compound; symmetry; method; result
TiMoGa; I4/mmm; r2SCAN; "unscreened Drude plasma frequency ħω_p 4.72 eV; lowest unscreened intraband plasma energy over electric-field directions 4.17 eV; lowest plasmon energy ħω_pl 18.05 eV; plasmonic FOM (−Re ε/Im ε) at 633 nm 0.03; percentage of solar radiation absorbed by an opaque slab 39 %; luminous transmittance T_lum for a 10 nm thin film 20 %"
PaRuAsH; P4/nmm; r2SCAN; "unscreened Drude plasma frequency ħω_p 3.41 eV; lowest unscreened intraband plasma energy over electric-field directions 2.86 eV; lowest plasmon energy ħω_pl 18.62 eV; percentage of solar radiation absorbed by an opaque slab 49 %; luminous transmittance T_lum for a 10 nm thin film 23 %; width of the hyperbolic frequency range 0.00 eV"
Zr2TiNiIr2Al3; Amm2; r2SCAN; "unscreened Drude plasma frequency ħω_p 1.86 eV; lowest unscreened intraband plasma energy over electric-field directions 0.88 eV; lowest plasmon energy ħω_pl 16.95 eV; percentage of solar radiation absorbed by an opaque slab 43 %; luminous transmittance T_lum for a 10 nm thin film 20 %; width of the hyperbolic frequency range 0.00 eV"
As3 Na3 Pd1; C2/m; r2SCAN; "unscreened Drude plasma frequency ħω_p 2.89 eV; lowest unscreened intraband plasma energy over electric-field directions 2.17 eV; lowest plasmon energy ħω_pl 14.53 eV; percentage of solar radiation absorbed by an opaque slab 62 %; luminous transmittance T_lum for a 10 nm thin film 50 %; width of the hyperbolic frequency range 0.00 eV"
Ca1 Ge2 Rh2 Sr1; P4mm; r2SCAN; "unscreened Drude plasma frequency ħω_p 3.51 eV; lowest unscreened intraband plasma energy over electric-field directions 3.42 eV; lowest plasmon energy ħω_pl 13.59 eV; percentage of solar radiation absorbed by an opaque slab 51 %; luminous transmittance T_lum for a 10 nm thin film 33 %; width of the hyperbolic frequency range 0.00 eV"
Zr7Ni10; Cmce; r2SCAN; "unscreened Drude plasma frequency ħω_p 1.88 eV; lowest plasmon energy ħω_pl 15.55 eV; plasmonic FOM (−Re ε/Im ε) at 633 nm 0.05; percentage of solar radiation absorbed by an opaque slab 40 %; luminous transmittance T_lum for a 10 nm thin film 23 %; width of the hyperbolic frequency range 0.00 eV"
Ag3 Cl6 I2 Ir1; C2/m; r²SCAN+rVV10; "unscreened Drude plasma frequency ħω_p 1.96 eV; lowest unscreened intraband plasma energy over electric-field directions 1.06 eV; lowest plasmon energy ħω_pl 19.09 eV; percentage of solar radiation absorbed by an opaque slab 79 %; luminous transmittance T_lum for a 10 nm thin film 85 %; width of the hyperbolic frequency range 0.15 eV"
Ge1 Mo1 Ti1; Pnma; r2SCAN; "unscreened Drude plasma frequency ħω_p 3.23 eV; lowest unscreened intraband plasma energy over electric-field directions 2.92 eV; lowest plasmon energy ħω_pl 20.26 eV; percentage of solar radiation absorbed by an opaque slab 44 %; luminous transmittance T_lum for a 10 nm thin film 19 %; width of the hyperbolic frequency range 0.00 eV"